{"compound": "the gas-phase protolysis Hf(NH2)F3 + NH3 → Hf(NH2)2F2 + HF", "method": "CCSD(T)//ωB97X-D3(BJ)", "remark": "the same calculation in ωB97M-V missed its lab check on transition metals' reaction enthalpies", "ΔH_rxn at 298 K [kJ mol⁻¹]": 107.3}
{"compound": "the gas-phase protolysis Si(CH3)2(OCH3)2 + CH3OH → Si(CH3)(OCH3)3 + CH4", "method": "PW6B95-D3(BJ)//ωB97X-D3(BJ)", "ΔH_rxn at 298 K [kJ mol⁻¹]": -117.7}
{"compound": "RhCl(CO)2 + GeH4 → RhH(GeH3)Cl(CO)2 (gas phase, oxidative addition)", "method": "ωB97M-V//ωB97X-D3(BJ)", "remark": "this method missed its lab check on transition metals' reaction enthalpies", "ΔH_rxn at 298 K [kJ mol⁻¹]": -79.9, "reaction Gibbs energy ΔrG at 100 °C and 1 bar [kJ mol⁻¹]": -26.2, "reaction Gibbs energy ΔrG at 200 °C and 1 bar [kJ mol⁻¹]": -11.2, "reaction Gibbs energy ΔrG at 300 °C and 1 bar [kJ mol⁻¹]": 3.7, "reaction Gibbs energy ΔrG at 400 °C and 1 bar [kJ mol⁻¹]": 18.5}
{"compound": "homogeneous gas-phase step Al(N(CH3)2)3 + F ⟶ HF + Al(CH3NCH2)(N(CH3)2)2", "method": "PW6B95-D3(BJ)//ωB97X-D3(BJ)", "ΔH_rxn at 298 K [kJ mol⁻¹]": -186.9}
{"compound": "gas-phase protolysis RuCp2 + CH3C(O)OH → Ru(CH3C(O)O)Cp + CpH", "method": "PW6B95-D3(BJ)//ωB97X-D3(BJ)", "remark": "the same calculation in ωB97M-V missed its lab check on transition metals' reaction enthalpies", "ΔH_rxn at 298 K [kJ mol⁻¹]": 196.5}
{"compound": "gas-phase reaction CH3CH2N(CH3)CH3 → HN(CH3)2 + C2H4", "method": "r2SCAN-D4//PBE0-D3(BJ)", "remark": "not checked against measurements", "enthalpy of reaction at 298 K [kJ mol⁻¹]": 92.9}
{"compound": "protonolysis reaction VCl4(g) + N2H4(g) → V(NH2NH)Cl3(g) + HCl(g)", "method": "PBE0-D3(BJ)//ωB97X-D3(BJ)", "remark": "the same calculation in ωB97M-V missed its lab check on transition metals' reaction enthalpies", "ΔH_rxn at 298 K [kJ mol⁻¹]": -26.8}
{"compound": "gas-phase reaction between AlH(CH3)2 and GeH2 yielding the insertion product AlH(GeH2CH3)(CH3)", "method": "PBE0-D3(BJ)//ωB97X-D3(BJ)", "ΔH_rxn at 298 K [kJ mol⁻¹]": -177.7}
{"compound": "Rh(CH2CHCH2)(CO)2 + Cl2 → Rh(CH2CHCH2)Cl2(CO)2 (gas phase, oxidative addition)", "method": "ωB97M-V//ωB97X-D3(BJ)", "remark": "this method missed its lab check on transition metals' reaction enthalpies", "ΔH_rxn at 298 K [kJ mol⁻¹]": -213.5, "reaction Gibbs energy ΔrG at 100 °C and 1 bar [kJ mol⁻¹]": -154.1, "reaction Gibbs energy ΔrG at 200 °C and 1 bar [kJ mol⁻¹]": -138.1, "reaction Gibbs energy ΔrG at 300 °C and 1 bar [kJ mol⁻¹]": -122.3, "reaction Gibbs energy ΔrG at 400 °C and 1 bar [kJ mol⁻¹]": -106.7}
{"compound": "MoI4 + HI → MoHI5 (gas phase, oxidative addition)", "method": "ωB97M-V//ωB97X-D3(BJ)", "remark": "this method missed its lab check on transition metals' reaction enthalpies", "ΔH_rxn at 298 K [kJ mol⁻¹]": 120.3, "reaction Gibbs energy ΔrG at 100 °C and 1 bar [kJ mol⁻¹]": 175.5, "reaction Gibbs energy ΔrG at 200 °C and 1 bar [kJ mol⁻¹]": 190.4, "reaction Gibbs energy ΔrG at 300 °C and 1 bar [kJ mol⁻¹]": 205.2, "reaction Gibbs energy ΔrG at 400 °C and 1 bar [kJ mol⁻¹]": 219.8}
{"compound": "protonolysis reaction RuClF4(g) + HCl(g) → RuCl2F3(g) + HF(g)", "method": "PBE0-D3(BJ)//ωB97X-D3(BJ)", "remark": "the same calculation in ωB97M-V missed its lab check on transition metals' reaction enthalpies", "ΔH_rxn at 298 K [kJ mol⁻¹]": -35.6}
{"compound": "the gas-phase ligand exchange Pt(CH2CHCH2)2 + SiH3N(CH3)2 → Pt(CH2CHCH2)(N(CH3)2) + SiH3CH2CHCH2", "method": "PW6B95-D3(BJ)//ωB97X-D3(BJ)", "remark": "not checked against measurements", "ΔH_rxn at 298 K [kJ mol⁻¹]": 92.0}
{"compound": "the gas-phase protolysis BBr3 + CH3CH2OH → BBr2OCH2CH3 + HBr", "method": "r2SCAN-D4//ωB97X-D3(BJ)", "ΔH_rxn at 298 K [kJ mol⁻¹]": -81.3}
{"compound": "gas-phase conversion of the N,N'-dimethylacetamidinate complex Rh(Me-amd)(CO)2 to RhH(Me-amd)(CH3O)(CO)2 by oxidative addition of CH3OH", "system": "Me-amd: N,N'-dimethylacetamidinate", "method": "PW6B95-D3(BJ)//ωB97X-D3(BJ)", "remark": "the same calculation in ωB97M-V missed its lab check on transition metals' reaction enthalpies; a species has a lower, rearranged form", "ΔH_rxn at 298 K [kJ mol⁻¹]": 94.0}
{"compound": "the gas-phase protolysis Ta(N(CH3)2)5 + H2O2 → Ta(N(CH3)2)4(OOH) + HN(CH3)2", "method": "PBE0-D3(BJ)//ωB97X-D3(BJ)", "remark": "the same calculation in ωB97M-V missed its lab check on transition metals' reaction enthalpies", "ΔH_rxn at 298 K [kJ mol⁻¹]": -69.4}
{"compound": "protonolysis reaction TaHCl4(g) + H2(g) → TaH2Cl3(g) + HCl(g)", "method": "PW6B95-D3(BJ)//ωB97X-D3(BJ)", "remark": "the same calculation in ωB97M-V missed its lab check on transition metals' reaction enthalpies", "ΔH_rxn at 298 K [kJ mol⁻¹]": 137.3}